With SevenNet-l3i5 (machine-learned potential), we obtain for rhombohedral AuAgO2 (gold silver oxide) [R-3m] (remark: doubtful: the cell is unstable against strain in DFT) a stiffness matrix element C11 of -126.6 GPa, a stiffness matrix element C12 of 354.8 GPa, a stiffness matrix element C13 of 127.5 GPa, a stiffness matrix element C33 of 291.3 GPa and a stiffness matrix element C44 of -40.95 GPa.